{"formula": "individual tungsten adatom on a two-monolayer pseudomorphic zinc film on Cu(100)", "xc": "r²SCAN+rVV10", "remark": "this method missed its lab check on metal adatoms; a lower site may have been missed; probably depends on the cell's size; functionals disagree on its spin; the added element's arrangement is assumed; one such structure, met by chance", "adsorption energy from the free atom, once it has entered or rearranged the surface [eV]": -6.520}